Simulation summary

We ran r²SCAN on K3RuO4 in P-1 and found that its E_form is -1.49 eV per atom.

We ran r²SCAN+U on Li5Fe3O8 in F222 and found that its E_form is -1.86 eV per atom.

We ran HSE06 on Y3O4Br in Cmcm and found that its E_form is -3.49 eV per atom.

We ran r²SCAN on Dy2CoCrO6 in P2_1/c and found that its E_form is -2.94 eV per atom.

We ran r²SCAN on RaCu2O4 in Cmmm and found that its E_form is -1.36 eV per atom.

We ran r²SCAN on NbMn2Co4Si in P4/mmm and found that its E_form is -0.31 eV per atom.

When CaNbF7 in Pmmn is calculated with HSE06, the E_form is -3.56 eV per atom.

We ran r²SCAN+D4 on LiAlAsCl7 in P6_3mc and found that its E_form is -1.48 eV per atom.

We ran GGA-PBE on RbAl2I7 in I41 and found that its E_form is -0.87 eV per atom.

We ran PBE0 on LuBrF2 in P-3m1 and found that its E_form is -3.41 eV per atom.

When PbB2O3F2 in P-3 is calculated with r²SCAN+rVV10, the E_form is -2.55 eV per atom.

When δ-titanium dihydride is calculated with r²SCAN, the E_form is -0.54 eV per atom. Experimentally, it has a formation enthalpy of -144 kJ/mol (cubic, 298 K).

When K2BeO2 in P21/c is calculated with r²SCAN, the E_form is -2.01 eV per atom.

When LaAuSi in P2_13 is calculated with r²SCAN, the E_form is -0.85 eV per atom.

We ran r²SCAN on KVO3 in Pbcm and found that its E_form is -2.54 eV per atom. In the lab, KVO3 (Pbcm) shows a formation enthalpy of -1170 kJ/mol (orthorhombic).

We ran HSE06 on LiAlC in F-43m and found that its E_form is -0.17 eV per atom.

We ran HSE06 on LuS2 in P2_1/c and found that its E_form is -1.79 eV per atom.

When PbZn4HfO8 in C2/m is calculated with r²SCAN, the E_form is -1.88 eV per atom.

We ran r²SCAN on EuMoO4Br in C2/m and found that its E_form is -2.42 eV per atom.

When hexagonal strontium nickelate in P6_3/mmc is calculated with GGA-PBEsol, the E_form is -1.76 eV per atom.

We ran r²SCAN on TlBiHf2O6 in R3 and found that its E_form is -2.64 eV per atom.

We ran r²SCAN+U on Co3TiO6 in R3 and found that its E_form is -1.76 eV per atom.

We ran r²SCAN+rVV10 on Cs2NaCeI6 in Fm-3m and found that its E_form is -1.68 eV per atom.

We ran rev-vdW-DF2 on Y2RuGa6 in Fm-3m and found that its E_form is -0.56 eV per atom.